Computed values

| crystal | space group | case | functional | remark | mean outward shift of the defect site's first shell of neighbours [Å] | largest shift of a host atom [Å] |
|---|---|---|---|---|---|---|
| xenotime YPO4 | I41/amd, #141 | neutral point defect V(O), 36-atom cell | r²SCAN | - | -0.154 | 0.161 |
| LiRuN | P63mc, #186 | neutral point defect V(N), under +1.6% of biaxial strain in the (0001) plane (on the ordered crystal's own axes), 24-atom cell | PBEsol | - | -0.062 | 0.222 |
| Fe2Co3Ga | P4/mmm | neutral Co vacancy (next to 6 Co and 8 Fe), 24-atom cell | PBEsol | - | -0.033 | 0.066 |
| YScAlN3 | C2/m, #12 | neutral point defect Al(Sc) (site 2 of 2), 36-atom cell | PBE | - | -0.057 | 0.063 |
| TiMoN2 | P-6m2, #187 | neutral point defect V(Mo), 36-atom cell | PBE | - | 0.132 | 0.252 |
| MoMn2Si | Fm-3m, #225 | neutral point defect Mn(Si), 32-atom cell | PBEsol | - | -0.002 | 0.010 |
| Ti4Ge3Si5 | C2, #5 | neutral point defect Ti(Ge) (site 3 of 3), 36-atom cell | r²SCAN | - | 0.017 | 0.162 |
| W3MoGeSi7 | Pmm2 | neutral Ge-on-Si antisite (site 1 of 5), 24-atom cell | r²SCAN | - | 0.022 | 0.027 |
| Pb3ZrTi2O9 | P4mm, #99 | neutral point defect V(Pb) (site 3 of 3), 30-atom cell | PBE | - | 0.075 | 0.118 |
| NbVGa6 | C2/m | neutral Ga vacancy (next to 8 Ga, 2 Nb and 2 V), 24-atom cell | PBEsol | - | -0.052 | 0.145 |
| GeSi2 | Imm2 | neutral Si vacancy (next to 2 Ge and 2 Si), 30-atom cell | PBE | - | -0.155 | 0.244 |
| RuCuAl4 | P4/mmm | neutral Al vacancy, 24-atom cell | PBEsol | - | -0.080 | 0.342 |
| W2Mo2SSe7 | P3m1, #156 | neutral point defect Se(Mo) (site 2 of 2), 36-atom cell | PBE+D3(BJ) | - | 0.155 | 0.199 |
| marcasite-type RuSb2 | - | neutral point defect V(Sb), 24-atom cell | PBE | - | 0.080 | 0.305 |
| In2AlGaP3As | Amm2, #38 | neutral point defect Al(In), 32-atom cell | r²SCAN | - | -0.140 | 0.147 |
| Ag4In | P-6m2, #187 | neutral point defect V(Ag) (site 5 of 5), 40-atom cell | PBEsol | - | -0.029 | 0.059 |
| ZrN | P63/mmc, #194 | neutral point defect V(N), 36-atom cell | PBEsol | - | 0.044 | 0.082 |
| TaNbC | P3m1, #156 | neutral point defect V(Ta), 27-atom cell | r²SCAN | - | 0.094 | 0.094 |
| Ta3NbSe8 | P-6m2 | neutral Se vacancy (site 4 of 4), 36-atom cell | PBE+D3(BJ) | - | 0.253 | 0.547 |
| Cd5S3SeTe | Cm, #8 | neutral point defect Se(S) (site 2 of 3), 30-atom cell | PBEsol | - | 0.084 | 0.086 |
| TiVO4 | Cmmm | neutral O vacancy (next to 2 Ti and 1 V), 24-atom cell | PBE | - | 0.283 | 0.313 |
| rhombohedral FeF3 | - | neutral point defect V(Fe), 32-atom cell | r²SCAN | not the ground state | 0.194 | 0.224 |
| GeSi2O6 | C2, #5 | neutral point defect V(Ge), 36-atom cell | PBEsol | - | -0.169 | 0.313 |
| RuGe | Pm-3m | neutral Ru-on-Ge antisite, 32-atom cell | r²SCAN | - | 0.012 | 0.062 |